DFT results

[HSE06] gallium zinc oxide (amorphous, 5 Ga per 1 Zn), O vacancy (charge +1; the missing O was bonded to 3 Ga; nearest metals Ga at 1.9 Å, Ga at 2.1 Å, Ga at 2.4 Å, Ga at 2.4 Å and Ga at 3.2 Å) (remark: not checked against measurements; a learned potential made the glass): energy relative to the average of the two neighboring charge states (positive if this form is never stable) = 1.40 eV